RPBE predicts that Pd diffusion in bulk fcc Cu (remark: the same calculation in r2SCAN missed its lab check) has an energy of substitutional Pd above the most favourable Pd configuration there of 0.00 eV and a relative stability of the Pd_Cu–V_Cu pair (energy above the most stable Pd state there) of 0.98 eV.